{"formula": "LiAlTe2", "sg": "I-42d", "xc": "PBEsol", "remark": "without LO-TO splitting", "highest optical phonon frequency at Γ [cm⁻¹]": 336}
{"formula": "TiFeN", "sg": "#129", "xc": "SevenNet-l3i5 (machine-learned potential)", "C44 [GPa]": 94.59, "Voigt-Reuss-Hill Poisson ratio ν_VRH": 0.258, "polycrystalline longitudinal sound velocity [km s⁻¹]": 7.364, "S-wave velocity of the polycrystalline material [km s⁻¹]": 4.206, "Debye temperature ΘD from the average sound velocity [K]": 634.1}